With PET-MAD-S 1.6+D3(BJ) (machine-learned potential), we obtain for Y2Ga2AlInN6 (space group P1) (P1-type order, 43% pairs of dissimilar atoms) a total energy with respect to the P1 configuration with 71% unlike-atom pairs of 0.556 meV per atom.